formula  symmetry  case  method  remark  result
reaction Cu(acac)2* → Cu(acac)* + acac* on Al-terminated θ-CuAl2(001)  -  acac: acetylacetonate  r2SCAN+rVV10//rev-vdW-DF2  the same calculation in rev-vdW-DF2 missed its lab check; the saddle has no imaginary mode on a rigid slab; the surface itself rearranges; it probably has a faster way to split  transition-state energy relative to the gas-phase reactant -4.18 eV
the gas-phase dissociation NiCl2(NMe3)⁺ (in loosely held pieces) → NiCl2 + NMe3⁺  -  -  ωB97M-V//ωB97X-D3(BJ)  not checked against measurements  dissociation energy (T = 0 K) 0.30 eV
N₂ adsorbed on the amorphous SiO₂ surface carrying 4.1 OH per square nanometre  -  intact molecule, surface coverage 0.69 nm^-2  r2SCAN+rVV10  one small patch, and a learned potential made the glass; the surface is metastable, as it has a lower form  Bader charge on the adsorbate (net, positive for electron loss) 0.01 e; adsorption-induced change in vacuum level, ΔE_vac 0.00 eV
(2×1)-reconstructed Si(100) surface with one Si–OH and one Si–H per dimer, all Si–OH on the same side of the row  -  C atom (in C2H6N; bonded to 3 H and N; one of 2 alike) of reacted Sn(NMe2)4 (split into C6H19N3Sn (with H from the slab, on Si) and C2H6N (on Si)), θ = 0.85 nm⁻²  r2SCAN on r2SCAN+rVV10 geometries  other products may be lower  ground-state partial charge on C from Bader analysis 0.36 e; C Bader charge (core-hole state, incl. hole charge) -0.79 e; adsorbate Bader electron gain in the core-hole state (overstates charge transfer) 0.17; range (max − min) of C 1s shifts over like atoms in the initial-state approximation 0.12 eV
Si2N2O  Cmc21  N on O's site, charge +1, spin 1, about Cs symmetry, nucleus: Si with 1 O at 1.62 Å and 3 N at 1.71 to 1.74 Å, 4.17 Å from the atom with the most spin, mean of 2 alike  PBEsol on HSE06 geometries  HSE06, which gave the structure, may spread the hole too far  spin-up minus spin-down electron count in the atom's Voronoi cell 0.004 electrons
the aqueous cleavage of the Si-O bond of Si(OSiH3)(OH)2-OSiH3 (a cluster model of SiO2) by two HF  -  3 further explicit waters, etchant at 1 mol/L, its parts already together, associative path  ωB97M-V/C-PCM//B3LYP-D4  this method missed its lab check  activation free energy at 25 °C (largest rise from the reactants or any earlier minimum) 70.2 kJ mol⁻¹; decadic logarithm of the Eyring–Polanyi rate per bond in s⁻¹ at 25 °C with the pre-formed etchant complex at 1 mol dm⁻³ 0.5
[TaCl₆]− in water  -  octahedral structure, 2S + 1 = 1  B3LYP-D4/C-PCM with no outer waters  -  d(Ta–Cl) 2.386 Å
3C-SiC  -  Cd(C), q = +4, defect density 1×10²⁰ cm⁻³, RTA at 300 K, without phonon-carrier scattering  PBEsol (partly with r2SCAN force constants) + T-matrix and Boltzmann transport  the same calculation in r2SCAN missed its lab check on dopants that give free carriers; the defect's scattering is probably a little low; from a small supercell, whose images affect the defect strongly  cut-off frequency below which phonon modes account for 50% of the lattice heat conduction 5.0 THz; phonon mean free path Λ corresponding to a normalized cumulative thermal conductivity of 50% 220 nm
bare TiN(100) slab  -  reaction [C5H4N]* + Ru(EtCp)2 → EtCp* + [C5H4N]Ru(EtCp)* (Ru(EtCp)2 = bis(ethylcyclopentadienyl)ruthenium) at a full inhibitor layer of pyridine (bound by pyridine → C5H4N* + ½ H2; 4.5 per nm²), less one molecule per cell,, 1.78 nm² supercell, gas pressure 10 Pa  transition-state theory on r2SCAN+rVV10  not checked against measurements; a structure isn't fully relaxed; from a constrained structure, not a true saddle; its electronic state is in doubt; the final products' energy is unknown; with estimated vibrations  log10(r_net / s⁻¹) per site at 150 °C, competing reactions neglected -64.8; log10(r_net / s⁻¹) per site at 250 °C, competing reactions neglected -52.6; log10(r_net / s⁻¹) per site at 350 °C, competing reactions neglected -44.3
Mo(110) (clean surface)  -  ordered monolayer of the phosphonic acid C11H23O3P (R-PO(OH)2 → RPO3H* + ½ H2, R = undec-10-enyl), 2-molecule cell, 4.09 molecules/nm²  r2SCAN+rVV10 on rev-vdW-DF2 geometries  not checked against measurements  ΔE_rxn per molecule (vs uncoated surface + gas, negative if favourable) -3.78 eV; work function of the bare surface 4.77 eV
gaseous SbH2(OEt)  -  name: ethoxodihydridoantimony  ωB97M-V without VV10//ωB97X-D3(BJ)  not checked against measurements  mean static electronic polarizability volume α′ 10.9 Å^3
monoclinic HfO₂  P2₁/c  Ru(Hf), net spin moment: 2 μB for charge 0, 1 μB for charge -1  HISS  the host also self-traps holes; from an extrapolated curve; such barriers missed their lab check, and real ones can be far lower  ΔEb for hole capture, q = -1 (classical, from potential energy curves along the configuration coordinate) 1.39 eV
an isolated pair of neutral Ne and Cd atoms  -  lowest electronic state found, relative to the separate atoms  scalar-relativistic Hartree-Fock  not checked against measurements  interatomic potential energy U(r) at r = 3 Å 0.135 eV
sulfur–manganese neutral-atom pair in isolation  -  lowest-energy state found, with respect to the isolated atoms  scalar-relativistic Hartree-Fock  not checked against measurements  interatomic potential energy U(r) at r = 0.2 Å 7690.2 eV; interatomic potential energy U(r) at r = 0.25 Å 4905.4 eV; interatomic potential energy U(r) at r = 0.3 Å 3211.4 eV; interatomic potential energy U(r) at r = 0.35 Å 2185.2 eV; interatomic potential energy U(r) at r = 0.4 Å 1538.4 eV; interatomic potential energy U(r) at r = 0.45 Å 1110.5 eV
Ni–I bond scission of NiI* to Ni* + I* over Ni(111)  -  -  RPBE//rev-vdW-DF2  this method puts whole depositions too far uphill  ΔE of reaction with adsorbates at infinite separation 0.05 eV
aqueous [Fe(C6H5O2)(H2O)4]²⁺  -  octahedral, sextet, ligand bound by 1 phenolic O and 1 phenolic OH, protonated at coordinated phenolic O; ligand, in any protonation state: catecholate  B3LYP-D4/C-PCM with no outer waters  a ligand is largely a radical, so the oxidation state is only formal  internuclear distance between the most positively charged H and the O bonded to it 0.974 Å; vibrational zero-point energy 515.3 kJ mol⁻¹; number of atoms coordinated to Fe 6
amorphous In-Ga-Zn oxide (In:Ga:Zn = 3:1:1)  -  O atom (bonded to 4 In; 2.67 Å from the defect) at interstitial H (charge -1; as H on metal; nearest metals In at 1.9 Å, In at 2.1 Å, In at 2.9 Å, In at 3.2 Å and In at 3.7 Å)  r2SCAN  not checked against measurements; a learned potential made the glass; usually not the lowest form at this charge; includes a lasting rearrangement of the glass; without the cell's charged background, about 0.2 eV higher per unit of positive charge; with the core hole its sign may differ  initial-state ΔBE(O 1s) vs. the O mean in the defect-free film -0.18 eV; initial-state oxygen 1s core-electron binding energy minus that of the same atom without the defect -0.19 eV
gaseous Pb2Br4 in the saturated vapor over solid PbBr2  -  chain structure, space group Pnma, 4 formula units per primitive cell  PBE0-D4//rev-vdW-DF2  the same calculation in rev-vdW-DF2 missed its lab check on differences between like compounds; melting and decomposition are ignored; the crystal's vibrations may need more k-points  vapor mole fraction yi at P_sat = 1 Torr 0.015
Ti substituting for Al at the 180° domain wall on (213̄0) in wurtzite AlN  -  IDB* wall with one kink per 2.5 unit cells, moving by kink propagation, q = +1, wall area per defect 82 Å²  LDA on r2SCAN+rVV10 geometries  not checked against measurements; uncorrected for its images' field, which can attract the wall  trapping energy of the defect at the domain wall, positive if attractive 0.097 eV; magnitude of the defect energy difference between the two domains 0.000 eV
TiAs  P63/mmc  r2SCAN structure  PBEsol + Boltzmann transport with a constant mean free path  the same calculation in r2SCAN missed its lab check  ordinary Hall effect (OHE) coefficient in a weak a-axis magnetic field at 295 K (negative for electrons) -1.24 ×10⁻¹⁰ m³/C; low-field ordinary Hall coefficient RH at 295 K for B ∥ c -4.57 ×10⁻¹⁰ m³/C; directional mean of the ordinary Hall coefficient for ωcτ ≪ 1 at 295 K (RH < 0 for electrons) -2.35 ×10⁻¹⁰ m³/C
isolated slab with 8 metal-atom layers built from bulk ferroelectric Pca21 Hf₀.₅Zr₀.₅O₂ in the (011) orientation  -  polar axis c, Hf and Zr in alternate planes, with 1 × (O replaced by N on the positive face and O replaced by F on the negative face) per 37 Å² cell  HSE06 on r2SCAN+rVV10 geometries  not checked against measurements; the k-mesh can miss a band edge  ionization energy (IE) of the surface toward which the polarization points 6.57 eV; ionisation potential at the negatively polarised face 6.70 eV; EA (positive polar face) 1.65 eV; EA of the negatively polarized surface 1.78 eV; calculated band gap (counting any surface states) 4.92 eV
NiI2 adsorbed on Si-terminated NiSi2(111)  -  -  detailed balance with unit sticking on RPBE//rev-vdW-DF2  the same calculation in rev-vdW-DF2 missed its lab check on binding energies  desorption rate constant at 200 °C, log10(k/s⁻¹) -7.5; desorption rate constant at 300 °C, log10(k/s⁻¹) -3.2; desorption rate constant at 400 °C, log10(k/s⁻¹) -0.2
interstitial H₂ in an amorphous In–Ga–Zn oxide with atomic ratio In:Ga:Zn = 5:1:3  -  average over void-adjacent sites, EF = EC, referenced to gas-phase H₂  r2SCAN  a learned potential made the glass; not checked against measurements  defect formation energy (DFE) for q = 0, H₂ in molecular form 0.21 eV
third intermediate in the aqueous cleavage of the Ge-O bond of GeCl2(OH)-OGeH3 (a cluster model of GeO2) by acid hydrolysis with H3O⁺  -  3 further explicit waters, etchant at 1 mol/L, associative path; at this point: adduct  ωB97M-V/SMD//B3LYP-D4  -  Ge-O Wiberg bond order (bond to the leaving group) 0.43; intrinsic atomic orbital (IAO) charge on the Ge center 1.45 e; q_IAO(leaving O) -0.77 e
gaseous BH(NMe3)  -  name: hydrido(trimethylamine)boron  B2GP-PLYP-D3(BJ)//ωB97X-D3(BJ)  not checked against measurements; a ground state's spin is unsure  vertical ionization potential 5.95 eV; adiabatic ionization energy (AIE) 5.48 eV
amorphous Si3N4 with 4.3 NH2 and 4.3 NH per nm²  -  reaction N-H* + HfCl4 → N-HfCl3* + HCl at a full inhibitor layer of acetylacetone (enol) (bound by Hacac + NH2* → C5H7O2* + NH3; 3.4 per nm²), less one molecule per cell,, 1.16 nm² cell  r2SCAN+rVV10  not checked against measurements; its edge-sharing tetrahedra may be unusually reactive; one patch of a glass that a learned potential made; the separated products may be too high; the slab has a lower form  ΔE_rxn (separated reactants → separated products) 0.56 eV
covellite CuS  P63/mmc  r2SCAN structure  HSE06 + Boltzmann transport with a constant mean free path  not checked against measurements  three-axis average of the transverse orbital MR at a field-mean free path product of 100 T nm 0.79 %; three-axis average of the transverse orbital MR at a field-mean free path product of 1000 T nm 27 %; longitudinal orbital MR (three-axis average, field × mean free path = 100 T nm) 0.51 %; longitudinal orbital MR (three-axis average, field × mean free path = 1000 T nm) 5.5 %
SiHCl₃* ⟶ SiCl₃* + H* at the Ni-terminated (100) facet of δ-phase Ni₂Si (lattice constants b < a < c)  -  -  optB88-vdW//rev-vdW-DF2  not checked against measurements  ΔE of reaction with adsorbates at infinite separation -0.24 eV
low-density amorphous structure of InGaZnO₄ at 5.53 grams per cubic centimetre  -  O atom (bonded to 2 In, 1 Ga and 1 Zn; 3.73 Å from the defect) (the higher in coupling of 2 such) at interstitial H (charge +1; as a hydroxyl; nearest metals Zn at 2.3 Å, Zn at 2.4 Å, In at 2.5 Å, Ga at 2.7 Å and Ga at 3.4 Å)  HSE06 on r2SCAN geometries  such values missed their lab check; a learned potential made the glass  ¹⁷O quadrupolar coupling constant C_Q 3.99 MHz
a-In–Ga–Zn–O with cation ratio In:Ga:Zn = 3:1:2  -  O atom (bonded to 3 In at 2.05 to 2.08 Å), quenched, defect-free, sample ID 2  r2SCAN with semicore states  such values missed their lab check; a learned potential made the glass  ¹⁷O quadrupolar coupling constant C_Q 4.40 MHz
anatase TiO₂ co-doped with 1 La substituting for Ti and 1 interstitial Li per 8 formula units  -  minimum-energy configuration among those examined, symmetry P1, at zero applied stress  HSE06 on r2SCAN+rVV10 geometries  not checked against measurements  calculated band gap 3.33 eV
a free-standing (100) film of 2 cation layers cut from α-PbO2-type (Pbcn) TiO2  -  indexed on a 4.5 × 5.5 × 4.9 Å cell, bare  r2SCAN+rVV10  not checked against measurements; the film left that phase as it relaxed, and what it became depends on the search  slab energy in excess of the bulk crystal divided by the total area of both surfaces 1.592 J m-2; magnitude of the vacuum-level step across the film 0.00 eV